DFT results

## 4H-carborundum [P6₃mc, #186], oxygen on the carbon site adjacent to scandium on the silicon site (O_{C}–Sc_{Si}), 4H polytype, charge 0, spin 1/2, on the hexagonal site of C and the quasi-cubic site of Si, about C1 symmetry, nucleus: Si with 4 C at 1.87 to 1.89 Å, 2.93 Å from the atom with the most spin
DD-PBE0 on HSE06 geometries results
remark: the isotropic part lacks core polarization
isotropic hyperfine constant a(²⁹Si): -33.3 MHz
anisotropic part b of the silicon-29 hyperfine interaction (where A∥ = a + 2b): -2.85 MHz

## diamond cubic elemental silicon [Fd3̄m, #227], selenium substitutional adjacent to an interstitial oxygen atom (Se_{Si}–Oᵢ), charge +1, spin 1/2, about Cs symmetry, nucleus: Si with 4 Si at 2.35 to 2.36 Å, 5.83 Å from the atom with the most spin, mean of 2 alike
DFT-HSE06 results
remark: probably depends on the cell's size; the isotropic part lacks core polarization
isotropic hyperfine constant a(²⁹Si): -18.4 MHz
anisotropic part b of the silicon-29 hyperfine interaction (where A∥ = a + 2b): -0.59 MHz